DFT results

DFT-r2SCAN predicts that W (Pm-3n) (A15 structure, in tension along [111], other stresses relaxed) has a shortest W–W bond length at peak stress among bonds present in the unstrained crystal of 2.6 Å and a d_max(W–W) at peak stress over the neighbour pairs of the undeformed lattice of 3.07 Å.